## MnMo2O4 (I41/amd)
r2SCAN+U+rVV10 results
magnetic moment: 0.00 μ_B/atom

## cubic YRh4Cd (F-43m)
r2SCAN results
magnetic moment: 0.00 μ_B/atom

## orthorhombic GdU2O5F (Imm2)
r2SCAN results
magnetic moment: 0.33 μ_B/atom

## tetragonal YOs2B2 (I4/mmm)
r2SCAN results
magnetic moment: 0.00 μ_B/atom